formula; space group; theory; formation energy per atom [eV/atom]
NaY3Te4; Cmmm; r²SCAN+rVV10; -1.6
Ag2PdMg6; P-3m1; r²SCAN; -0.2
RhCuF5; C2/c; r²SCAN+U+rVV10; -1.7
Sn2InZnBa; I-4m2; r²SCAN; -0.4
Cs8SI3Cl3; R-3m; r²SCAN+rVV10; -1.8
Sn4PdCa; P2_1/m; r²SCAN; -0.4
TaTe2; P-6m2; r²SCAN+rVV10; -0.4
Fe2Pt3Zn; P4/mmm; r²SCAN; -0.4
K2RbSeF; P4/mmm; r²SCAN+rVV10; -2.0
Ba8Ca; I4/mmm; r²SCAN; 0.0
TiIn2ZnO6; R3; r²SCAN; -2.2
BiInPd4; C2/m; r²SCAN; -0.3